{"compound": "non-crystalline In2O3", "system": "O atom (bonded to 4 In at 2.15 to 2.35 Å) (the lower in coupling of 2 such), sample 1, generated by quenching, no defect introduced", "method": "HSE06 on r²SCAN geometries", "remark": "such values missed their lab check; a learned potential made the glass", "oxygen-17 quadrupolar coupling C_Q [MHz]": 2.20}
{"compound": "InGaZnO4 quenched into the amorphous state at 270 K ps⁻¹", "system": "In atom (bonded to 6 O at 2.10 to 2.26 Å), sample 7, generated by quenching, no defect introduced", "method": "HSE06 on r²SCAN geometries", "remark": "such values missed their lab check, which had only other elements; a learned potential made the glass", "C_Q(¹¹⁵In) [MHz]": 206}
{"compound": "clean Si(001)-(2×1) with one subsurface Sn atom just below the reaction site", "system": "reaction SiH4(g) → SiH3* + H* (dissociative adsorption) at the two atoms of one dimer (bare Si and bare Si), 2.36 nm² surface cell", "method": "transition-state theory on r²SCAN+rVV10", "remark": "this method missed its lab check on barriers", "decadic logarithm of the rate per available site in 1/s, from the gas phase over the barrier, at 1 Torr and 400 °C": 3.7, "decadic logarithm of the rate per available site in 1/s, from the gas phase over the barrier, at 1 Torr and 600 °C": 3.5, "decadic logarithm of the rate per available site in 1/s, from the gas phase over the barrier, at 1 Torr and 800 °C": 3.5, "decadic logarithm of the rate per available site in 1/s, from the gas phase over the barrier, at 1 Torr and 1000 °C": 3.5, "log10(k/s⁻¹) from the adsorbed state at 400 °C": 10.5, "log10(k/s⁻¹) from the adsorbed state at 600 °C": 10.8}
{"compound": "amorphous In-Ga-Zn-O (In:Ga:Zn = 3:1:2)", "system": "In atom (with a share of the trapped electrons; neighbours O at 2.10, 2.19, 2.22 and 2.34 Å; nearest metal In at 2.81 Å; 3.29 Å from the defect) at interstitial H (charge -1; as a hydroxyl; nearest metals In at 2.6 Å, In at 2.7 Å, In at 3.0 Å, In at 3.0 Å and In at 3.1 Å)", "method": "LAK on r²SCAN geometries", "remark": "such values missed their lab check, which had only other elements; a learned potential made the glass; the structure isn't a minimum in HSE06; it may ionize in a larger cell; metals trap two of the electrons, and in HSE06 such forms are almost never as stable as charge +1; includes a lasting rearrangement of the glass", "C_Q(¹¹⁵In) [MHz]": -242, "quadrupolar asymmetry parameter ηQ": 0.21}
{"compound": "Cu at the Mo(110)/TiN(111) coincidence interface with Ti-terminated TiN", "system": "one solute per 0.98 nm² of interface, lattice-matched at 14:13 surface cells with a 0.8° twist, mismatch strain of 0.2% and -2.7% taken up by TiN", "method": "DFT (r2SCAN)", "remark": "not checked against measurements; an idealized interface, with no sites tried inside the TiN", "min E_seg vs. substitutional solute in bulk Mo (E_seg < 0: segregation favored) [eV]": -0.37}
{"compound": "gaseous WF5(OSiMe3)", "system": "name: pentafluoro(trimethylsiloxo)tungsten", "method": "binary-encounter-Bethe (BEB) theory on Hartree-Fock orbitals with an ωB97M-V threshold", "remark": "not checked against measurements; Hartree-Fock's electronic state may differ from DFT's", "electron-impact TICS at 100 eV [Å²]": 19.3, "electron-impact TICS at 200 eV [Å²]": 16.7, "electron-impact TICS at 500 eV [Å²]": 10.6, "electron-impact TICS at 1000 eV [Å²]": 6.63}
{"compound": "amorphous Al2O3 with 7.2 F per nm²", "system": "MoOCl4 adsorbed, 1.11 nm² cell", "method": "transition-state theory on ωB97M-V//r²SCAN+rVV10", "remark": "not checked against measurements; includes a rearrangement of the surface; one patch of a glass that a learned potential made; the slab has a lower form", "kB T² d ln k_des/dT for molecular desorption at 250 °C [eV]": 1.21, "base-10 logarithm of the rate constant for desorption of the intact molecule in s⁻¹ at 150 °C": 2.8, "base-10 logarithm of the rate constant for desorption of the intact molecule in s⁻¹ at 250 °C": 5.6, "base-10 logarithm of the rate constant for desorption of the intact molecule in s⁻¹ at 350 °C": 7.4, "base-10 logarithm of the rate constant for desorption of the intact molecule in s⁻¹ at 450 °C": 8.8}
{"compound": "Al(CH3CH(CH2)CH3)2(ad) + ScBr3(ad) → Al(CH3CH(CH2)CH3)2Br(ad) + ScBr2(ad) on Al3Sc(111) (Al/Sc-terminated)", "method": "RPBE//rev-vdW-DF2", "remark": "no saddle was found on the path", "peak energy of the proposed reaction pathway with respect to the separately adsorbed reactants [eV]": 1.03}
{"compound": "gaseous SeH(iPr)", "system": "name: hydrido(isopropyl)selenium", "method": "binary-encounter-Bethe (BEB) theory on Hartree-Fock orbitals with an ωB97M-V threshold", "remark": "not checked against measurements", "maximum total electron-impact ionization cross section [Å²]": 12.6, "energy of the electron-impact ionisation cross-section maximum [eV]": 68}
{"compound": "NH3* → NH2* + H* on Mo(110) precovered with 3.6 Br/nm²", "system": "surface cell area 1.12 nm²", "method": "rev-vdW-DF2", "remark": "this method missed its lab check on clean surfaces' barriers", "ETS − EIS, with the adsorbed reactant as initial state [eV]": 0.72, "reverse activation barrier from the separately adsorbed products [eV]": 1.51, "ETS(covered) − ETS(clean), both relative to the gas phase [eV]": -0.01}
{"compound": "gaseous MoCp(allyl)⁻", "system": "doublet, anion of: (allyl)(cyclopentadienyl)molybdenum", "method": "ωB97M-V//ωB97X-D3(BJ)", "remark": "a ground state's spin is unsure", "relative electronic energy of the quartet state (doublet = 0) [eV]": 0.13}
{"compound": "(101) surface of α-cristobalite SiO2 bearing 2.4 trimethylsiloxy and 2.4 OH groups per nm²", "system": "etch step (*O)Si(CH3)3 + HF(g) + MeOH(g) → (*O)SiF(CH3)2 + CH3OH(g) + CH4(g) (HF replacing CH3, with MeOH as the proton's relay), 1.63 nm² surface cell", "method": "r²SCAN+rVV10", "d_Si-F (new bond, product) [Å]": 1.60}
{"compound": "beta-trisilicon tetranitride", "system": "manganese substitutional on silicon (MnSi), charge 0, spin 3/2, about Cs symmetry, nucleus: N with 2 Si at 1.72 Å and 1 Mn at 1.83 Å, 1.83 Å from the atom with the most spin", "method": "hybrid DFT (HSE06)", "¹⁴N isotropic hyperfine coupling constant [MHz]": -4.58, "b(¹⁴N) in A∥ = a + 2b [MHz]": 2.02, "¹⁴N nuclear quadrupole coupling constant [MHz]": -2.76, "electric field gradient asymmetry parameter": 0.62, "Voronoi spin population of the atom [electrons]": -0.003, "PAW-sphere s spin population of the atom [electrons]": -0.005}
{"compound": "bare Ru(0001)", "system": "reaction MoCl5 → MoCl5* (between the inhibitors) at a full inhibitor layer of ethanol (bound by EtOH → C2H5O* + ½ H2; 5.7 per nm²), 1.57 nm² cell", "method": "optB88-vdW//r²SCAN+rVV10", "remark": "not checked against measurements; the adsorbed precursor is ionized, so this holds only at about one per cell; the inhibitors move aside, over an unknown barrier; the top may be a constrained point on the way into the layer", "energy barrier with respect to the adsorbed state [eV]": 0.35}
{"compound": "pristine tungsten (110) substrate", "system": "O atom (bonded to C, and to W of the surface) of intact adsorbed tricarbonyl(2,3-dimethylbutadiene)ruthenium, at a coverage of 0.88/nm²", "method": "RPBE ΔSCF on r²SCAN+rVV10 geometries", "remark": "not checked against measurements; at best metastable, as a reacted form is lower", "shift in oxygen 1s binding energy, after addition of the substrate's work function before adsorption, from that of oxygen bonded to carbon in Ru(dmbd)(CO)3 vapour [eV]": -3.54}
{"compound": "wurtzite GaN with 12.5% Sr and 12.5% Zr on the cation sublattice", "system": "0 GPa, Ga36Sr6Zr6N48 quasirandom supercell, single configuration, one polar domain", "method": "DFT-PBEsol", "remark": "the same calculation in r2SCAN+rVV10 missed its lab check", "piezo coefficient d33 [pm/V]": 6.8, "piezo coefficient d31 [pm/V]": -3.2, "piezo coefficient d15 [pm/V]": -4.9, "clamped-film piezoelectric coefficient d33,f along c [pm/V]": 4.09}
{"compound": "B/P co-doped amorphous silica (3 B and 2 P per 14 Si, Si28B6P4O75 supercell)", "system": "reaction Si-O + H2 → Si-H + H-O of one molecule with one Si-O bond, post-reaction structure for one scissile bond (1.61 Å, chosen for a low TS), attacked Si center bound to 4 O, leaving-group O to 2 Si at 149° to the scissile bond", "method": "r²SCAN+rVV10", "remark": "the glass is a bond-switching model", "Si–O distance for the scissile bond (attacked to departing atom) [Å]": 3.17, "distance from the molecule-derived attacking H to the attacked Si site [Å]": 1.45, "d(H_attacking–H_transferred) [Å]": 2.07, "separation between the departing oxygen and the hydrogen being transferred [Å]": 1.00}
{"compound": "amorphous In-Ga-Zn-O (In:Ga:Zn = 5:1:6)", "system": "O atom (neighbours In at 2.10 Å (which has 4 O), Zn at 2.14 Å (5 O), In at 2.16 Å (5 O), Zn at 2.24 Å (5 O)), defect-free, melt-quenched sample 2, broadened by 1 eV, energy scale aligned to the experimental peak of ZnO", "method": "r²SCAN with half a core hole", "remark": "not checked against measurements; a learned potential made the glass", "O K-edge absorption cross section at the 1st of 3 peaks [Mb]": 1.02, "peak absorption cross section at the oxygen K edge (2nd peak out of 3) [Mb]": 1.01, "oxygen K-edge X-ray absorption cross section at peak 3 of 3 [Mb]": 0.97}
{"compound": "gaseous InMe3(PH3)", "system": "name: trimethyl(phosphine)indium", "method": "ωB97M-V//ωB97X-D3(BJ)", "In 5p AO contribution to the excess-electron MO (fragmented anion) [%]": 55, "In 5s AO contribution to the excess-electron MO (fragmented anion) [%]": 18, "C 2p AO contribution to the excess-electron MO (fragmented anion) [%]": 9, "H 1s AO contribution to the excess-electron MO (fragmented anion) [%]": 7, "proportion of the fragmented anion's extra-electron orbital not accounted for by shells occupied in the isolated atoms [%]": 8, "r_rms of the excess-electron orbital (fragmented anion) [Å]": 2.4}
{"compound": "hydrogen-covered silicon (001)-2×1 surface with its in-plane lattice parameter changed by −3.0%", "system": "reaction PH3(g) + H* → PH2* + H2(g) (exchange with a surface group; the two bonds swap partners) at a surface Si atom, 2.22 nm² surface cell", "method": "r²SCAN+rVV10", "remark": "not checked against measurements", "reactant adsorption energy (negative if bound) [eV]": -0.16, "reaction energy from separated reactants to separated products [eV]": -0.28, "reaction energy from separated reactants to adsorbed products, before desorption [eV]": -0.28, "desorption energy E_des (gaseous product) [eV]": 0.01}
{"compound": "SiMe3(NMe2) adsorbed on Si0.5Ge0.5(100)-(2×1), with one H on each dimer atom", "system": "coverage 0.82 × 10¹⁴ cm⁻², molecular state", "method": "r²SCAN+rVV10", "remark": "one random arrangement of the alloy", "Bader charge on the adsorbate (net, positive for electron loss) [e]": 0.02, "vacuum level shift ΔE_vac due to adsorption [eV]": -0.24}
{"compound": "amorphous In-Ga-Zn-O (In:Ga:Zn = 4:1:1)", "system": "H atom (neighbours In at 1.81 Å (which has 4 O), In at 2.02 Å (5 O), In at 2.40 Å (5 O); nearest O at 2.42 and 2.56 Å) at interstitial H (charge -1; as H on metal; nearest metals In at 1.8 Å, In at 2.0 Å, In at 2.4 Å, In at 3.2 Å and In at 3.6 Å)", "method": "DFT (r2SCAN)", "remark": "such values missed their lab check, which had only other elements; a learned potential made the glass; the structure isn't a minimum in HSE06; usually not the lowest form at this charge; includes a lasting rearrangement of the glass", "²H quadrupole coupling C_Q (eQV_zz/h) [MHz]": 0.064, "quadrupolar asymmetry parameter ηQ": 0.33}
{"compound": "H adsorbed on clean RuAl(110), coverage 4.0 nm⁻²", "system": "1.00 nm² surface cell", "method": "r²SCAN+rVV10", "remark": "from a provisional projection; r2SCAN+rVV10's magnetism here may be an artefact", "mean ICOHP per H–Ru bond, added H with 2 Ru neighbours [eV]": -1.84, "ICOBI_avg (H–Ru) for added H with 2 H–Ru bonds": 0.26}
{"compound": "reactant complex of the gas-phase ligand exchange Mo(N(CH3)2)4 + Al(CH3)2Cl → Mo(N(CH3)2)3Cl + Al(N(CH3)2)(CH3)2", "system": "multiplicity = 1", "method": "ωB97X-V", "q_Hirshfeld (first reactant fragment) [e]": 0.20}
{"compound": "reaction H2* → 2 H* on Si-terminated hexagonal MoSi2(10-11)", "method": "RPBE//rev-vdW-DF2", "remark": "not checked against measurements", "reaction energy for separately adsorbed reactants and products [eV]": -0.64}
{"compound": "SiI3N(C(CH3)(NCH(CH3)2))(CH(CH3)2) adsorbed on Co/Si-terminated CoSi(100)", "method": "rev-vdW-DF2", "remark": "this method missed its lab check; an adsorbate has partly split; a lower, chelated state may have been missed", "E_ads (negative if bound) [eV]": -2.50, "ΔE_form against gas-phase CH4, NH3, SiH4, HI and H2 [eV]": 1.59}
{"compound": "uncharged 180° domain wall in an NbOI2-type monolayer of NbOBr2", "system": "at +2% strain along the metal-oxygen chain axis with the other axis held, started within a pair of chains, two walls per 4 cells", "method": "DFT-PBEsol", "remark": "not checked against measurements; the wall may be at a saddle, and functionals differ widely", "domain-wall energy per unit length (negative when stripes are favoured) [meV/Å]": 1.59, "wall width (from the steepest gradient between rows) [Å]": 3.0, "maximum polar displacement within a domain as a fraction of the single-domain value": 1}
{"compound": "gaseous SiMe(SiH3)", "system": "name: methyl(silyl)silicon", "method": "ωB97X-D3(BJ)", "ZPVE [eV]": 1.649}
{"compound": "amorphous In-Ga-Zn-O (In:Ga:Zn = 3:1:1)", "system": "O atom (bonded to 4 In at 2.20 to 2.51 Å), sample 2, generated by quenching, no defect introduced", "method": "r²SCAN with semicore states", "remark": "such values missed their lab check; a learned potential made the glass", "oxygen-17 quadrupolar coupling C_Q [MHz]": 1.30}
{"compound": "free-standing wurtzite (P6_3mc) ZnO(10-10) slab with 6 cation layers", "system": "biaxial strain ε = -2%, bare surfaces", "method": "one-shot HSE06 on r²SCAN+rVV10 orbitals and geometries", "remark": "not checked against measurements", "surface energy γ (mean of both faces, relative to the equally strained crystal) [J m-2]": 1.1, "energy relative to the bulk wurtzite (P63mc) phase without strain [meV per cation]": 205.0, "energy of the equally strained crystal that it was cut from relative to the bulk wurtzite (P63mc) phase without strain [meV per cation]": 17.9}
{"compound": "gas-phase reaction Sn(OMe)2 → SnH(OMe) + HCHO", "method": "CCSD(T)//PBE0-D3(BJ)", "remark": "not checked against measurements", "reaction enthalpy at 298 K [kJ mol⁻¹]": 171.4}
{"compound": "F-terminated m-ZrO2(-111) (18.0 F nm⁻²)", "system": "reaction Zr(NH3)2* + 4 F* → Zr vacancy + ZrF4(NH3)2(g) at a top Zr atom (originally bonded to already come out onto the surface, 6.4 Å from its site, and has 6 F), restructured surface, 1.33 nm² supercell", "method": "RPBE//r²SCAN+rVV10", "remark": "not checked against measurements; includes a rearrangement of the surface; the surface has many rebuilt forms, and lower ones may exist; the surface is metastable, as it has a lower form", "energy required for desorption of the etch product [eV]": 0.84}